Simulation summary

tungsten (W) (Im-3m), step running along [01-1] that results from misorientation towards (111) on the (211) surface, vicinal model: unreconstructed (855), single-height steps, terrace width = 11.8 Å / GGA-PBEsol (remark: the same calculation in r2SCAN+rVV10 missed its lab check; not converged with the slab's thickness or the k-mesh; depends on the convention for the terraces' area, here their perpendicular projection) / step energy per repeat unit along the edge: 444 meV / formation energy per unit length of step edge: 99.6 meV/Å